First-principles data

Within PBEsol, the (010) surface of NbPtGe (space group P2₁/m, #11) (7.8 Å film) is found to have an E_vac − EF of 4.64 eV. The (100) surface of RhCo₂Ni (space group I4/mmm, #139) (3.6 Å film) was studied in r2SCAN, where its E_vac − EF equals 4.67 eV. The (112̄0) surface of SrIr₂CuGa₄ (space group R3̄m, #166) (10.6 Å film) was studied in r2SCAN, where its E_vac − EF equals 4.09 eV. Within r2SCAN, the (001) surface of Nb2Ru (space group I4/mmm) (9.6 Å film) is found to have an E_vac − EF of 4.05 eV.